Calculated properties

compound; space group; method; result
orthorhombic LuCd3; Cmcm, No. 63; r²SCAN; "plasma energy ħω_p 4.91 eV; root-mean-square Fermi velocity 7.44 ×10⁵ m/s; ρ_0 × λ 16.2 ×10⁻¹⁶ Ω m²; smallest intraband plasma frequency 3.78 eV; largest intraband plasma frequency 5.84 eV; ρλ along the most favorable axis 11.2 ×10⁻¹⁶ Ω m²"
Ti3RhIr2; P4/mmm; r²SCAN; "nearest-neighbour bond length d(Ti–Rh) 2.69 Å; nearest-neighbour bond length d(Ti–Ir) 2.70 Å"
cubic Nb6AuAl; Pm-3, No. 200; r²SCAN; "nearest-neighbour spacing d(Nb–Nb) 2.59 Å; nearest-neighbour bond length d(Nb–Al) 2.91 Å; nearest-neighbour bond length d(Nb–Au) 2.91 Å"
cubic Sr2CoZrO6; Fm-3m, No. 225; r2SCAN+U; atomic volume 12.2 Å³ per atom
orthorhombic Mg5NbIr6; Immm, No. 71; r²SCAN; "CIE L* 78; CIELAB a* (+ red, − green) 0.00; colour coordinate b* 2; colour coordinate C* (CIELAB) 2"
triclinic C22H40N4; P-1, No. 2; r2SCAN+rVV10 shifted to the HSE06 gap; "principal refractive index at 589 nm (21° from b) 1.58; refractive index at 589 nm for light polarized at 53° to a 1.71; refractive index at 589 nm at 44° to the c axis 2.17"
monoclinic Li4MnAlO6; C2, No. 5; r2SCAN+U; "size of the Al NMR quadrupolar coupling C_Q 0.883 MHz; highest-frequency Al NQR line 0.253 MHz"
monoclinic NaMgBeF5; C2/c, No. 15; r²SCAN; "energy above hull (E_hull) 0.0 meV per atom; cohesion energy 4.90 eV per atom; theoretical density 2.82 g/cm^3"
monoclinic PtScF7; P21/c, No. 14; HSE06; "calculated smallest direct band-gap energy E_g,dir 4.44 eV; calculated band gap with SOC 4.27 eV; calculated direct band gap with SOC 4.27 eV"
tetragonal Ca2Pt4SnSi3; P-4m2, No. 115; r²SCAN; DOS(E_F) 0.37 per eV per atom
AgMgTe2; Amm2; r2SCAN+rVV10; "hyperbolic bandwidth 0.50 eV; absorptive part ε_2 of the interband dielectric function averaged from 800 to 2500 nm 11"
tetragonal La2NiPdN; P4/mmm, No. 123; r²SCAN; "real dielectric function ε_1(633 nm) 1.9; imaginary relative permittivity (2nk) at 633 nm 20"
triclinic CsTiSn2Cl8; P-1, No. 2; r2SCAN+U+rVV10 shifted to the HSE06 gap; "optical absorption edge at 1 μm⁻¹ (direct transitions only) 3.01 eV; calculated excess of the optical onset over the energy gap 0.14 eV; optical absorption edge at 10 μm⁻¹ (direct transitions only) 4.40 eV; α_dir(589 nm) 0.00 per μm; theoretical maximum power conversion efficiency of a 0.5 μm thick solar cell from direct absorption 2.0 %"
monoclinic Cs2K4Fe2O5; C2/m, No. 12; r²SCAN; "Néel point 21 K; MFA critical temperature T_c 389 K; Curie–Weiss temperature -396 K; total magnon bandwidth W_mag 19 meV; fastest spin-wave speed 11 km s⁻¹; spin-wave velocity along the slowest direction 2.7 km s⁻¹"
cubic Ta3Ga2C; P4132, No. 213; r²SCAN; N(E_F) with SOC 0.24 per eV per atom
monoclinic LaSb3Se6; P21/m, No. 11; r2SCAN+rVV10; "b-axis electron effective mass 0.20 m_0; electron effective mass along an axis tilted 10 degrees from [101] 0.41 m_0; electron effective mass along an axis tilted 10 degrees from [10−1] 3.1 m_0"
Ni2GaO2(BO3); Pbam; r2SCAN+U; "bulk-to-shear modulus ratio 2.28; speed of sound (longitudinal) 7.53 km s⁻¹; transverse elastic wave velocity v_t 3.96 km s⁻¹; Debye-averaged speed of sound 4.43 km s⁻¹; θ_Debye 628 K; minimum phonon thermal conductivity 1.9 W/(m K)"
orthorhombic SrZn5; Pnma, No. 62; r²SCAN; "ε_2 at 3 eV excluding the intraband (Drude) term 15; ε_2 at 5 eV excluding the intraband (Drude) term 3.6"
orthorhombic CaReO4; Pbcn, No. 60; r²SCAN; "energy above hull (E_hull) 0.0 meV per atom; cohesion energy 5.85 eV per atom; theoretical density 5.93 g/cm^3; E_form (SOC) -2.347 eV per atom"
Mg2PdSn2; C2/m; r²SCAN; "Pd 4d PDOS at E_F (states/eV/Pd atom) 0.17; Sn 5s PDOS at E_F (states/eV/Sn atom) 0.045; Sn 5p PDOS at E_F (states/eV/Sn atom) 0.52"
tetragonal ScGa; P4/mmm, No. 123; r²SCAN; "Sc 3d PDOS at E_F (states/eV/Sc atom) 0.76; Ga 4s PDOS at E_F (states/eV/Ga atom) 0.031; Ga 4p PDOS at E_F (states/eV/Ga atom) 0.20"
tetragonal La2MnAu3Ge4; P-4m2, No. 115; r²SCAN; "n(Au 5d) per atom summed over filled states 9.5; occupied Au 5d band center relative to the Fermi level -5.56 eV; n(Ge 4s) per atom summed over filled states 1.5; occupied Ge 4s band center relative to the Fermi level -8.80 eV; n(Ge 4p) per atom summed over filled states 3.0; occupied Ge 4p band center relative to the Fermi level -3.41 eV"
LaY2ScSe6; R3; r2SCAN+rVV10; "n(La 5d) per atom summed over filled states 1.7; n(La 4f) per atom summed over filled states 0.2; VBM-referenced center of mass of the occupied La 4f partial DOS -1.10 eV; n(Y 4d) per atom summed over filled states 1.7; n(Sc 3d) per atom summed over filled states 1.5; n(Se 4p) per atom summed over filled states 4.7"
PdGe2; Cmce; r²SCAN; "nearest-neighbour spacing d(Ge–Ge) 2.54 Å; nearest-neighbour bond length d(Pd–Ge) 2.60 Å"